Formula; Symmetry; Case; Functional; Remark; Result
Zr6WPt; I4/mmm; on the lattice of Nb6WPt; optB88-vdW; -; DOS within ~0.2 eV of EF 1.092 states/eV per atom
Mo₄C₃Si; No. 25; -; optB88-vdW; -; DOS within ~0.2 eV of EF 0.361 states/eV per atom
BaSrPtBr; No. 11; cell parameters taken from BaSrPtI; r²SCAN+SOC; -; DOS within ~0.2 eV of EF 0.414 states/eV per atom
CdPt2Si2; C2/m; -; LDA; -; DOS within ~0.2 eV of EF 0.331 states/eV per atom
LaC; No. 217; -; LDA; -; DOS within ~0.2 eV of EF 1.116 states/eV per atom
CaNiAgSi₂; No. 119; -; HSE12s; -; "DOS within ~0.2 eV of EF 0.366 states/eV per atom; isotropic shear modulus μ (Hill approximation) 42.13 GPa; isotropic Young's modulus in the Voigt–Reuss–Hill (VRH) scheme 110.5 GPa; single-crystal elastic constant C11 154.4 GPa; single-crystal elastic constant C12 46.92 GPa; single-crystal elastic constant C13 79.72 GPa"
Pd6InSn; Fm-3m; -; MS2; -; DOS within ~0.2 eV of EF 0.614 states/eV per atom
HfSn₂; No. 63; -; HSE06; -; DOS within ~0.2 eV of EF 0.296 states/eV per atom
YTiCu₂; No. 123; cell parameters taken from YTiRu₂; r2SCAN; -; "DOS within ~0.2 eV of EF 0.861 states/eV per atom; average Fermi velocity 2.959 10⁵ m/s; spin polarisation of the electronic states near the Fermi level 35.74 %; maximum local spin moment 0.477 Bohr magnetons; Drude ħω_p (rms average over x, y and z) 4.116 eV; Drude ħω_p (ab-plane component) 4.468 eV"
TiAuZn₂; No. 216; -; LAK; -; "DOS within ~0.2 eV of EF 0.479 states/eV per atom; average Fermi velocity 4.229 10⁵ m/s"
Cr₂Fe; No. 63; -; optB88-vdW; -; "DOS within ~0.2 eV of EF 1.313 states/eV per atom; spin polarisation of the electronic states near the Fermi level 32.24 %; maximum local spin moment 1.298 Bohr magnetons"
ordered Hf₁.₅Ti₀.₅Sn; No. 42; cell parameters taken from Hf₃TiGe₂; r2SCAN; doubtful; DOS within ~0.2 eV of EF 0.264 states/eV per atom
CdGePAs; R3m; -; HSE06; -; DOS within ~0.2 eV of EF 0.086 states/eV per atom
Ti₂Pd₃; No. 12; -; r²SCAN+rVV10; -; DOS within ~0.2 eV of EF 0.950 states/eV per atom
ScZrRuFe; No. 216; -2.25% (001) biaxial strain; PBEsol; -; "DOS within ~0.2 eV of EF 0.688 states/eV per atom; average Fermi velocity 4.219 10⁵ m/s; E_strained − E_unstrained 17.43 meV per atom; mean in-plane stress σ∥ (positive = tensile) -8.176 GPa"
TiAlSi; No. 189; cell parameters taken from ScAlSi; AM05; -; DOS within ~0.2 eV of EF 0.863 states/eV per atom